[r²SCAN] Y5ZrIr6 (Cmmm, orthorhombic) (remark: metallic, and in good metals electrons carry most of the heat): bulk modulus divided by modulus of rigidity = 3.70, longitudinal elastic wave velocity (vl) = 4.10 km s⁻¹, transverse sound velocity = 1.83 km s⁻¹, average sound speed v_avg = 2.06 km s⁻¹, Debye temperature θD = 227 K, glass limit of κ_lat = 0.59 W/(m·K)
[r2SCAN+rVV10] Sr5In2As6 (Pbam, orthorhombic): bulk modulus divided by modulus of rigidity = 1.47, longitudinal elastic wave velocity (vl) = 4.25 km s⁻¹, transverse sound velocity = 2.54 km s⁻¹, average sound speed v_avg = 2.81 km s⁻¹, Debye temperature θD = 275 K, glass limit of κ_lat = 0.56 W/(m·K)